{"compound": "HCl adsorbed on Ru(0001) precovered with 7.9 Cl per nm²", "system": "1.02 nm² cell", "method": "RPBE//rev-vdW-DF2", "remark": "the same calculation in rev-vdW-DF2 missed its lab check on clean surfaces; an adsorbed state may be short-lived; it binds differently on the clean surface", "ΔE_ads relative to the clean surface (positive = weaker adsorption) [eV]": -0.05}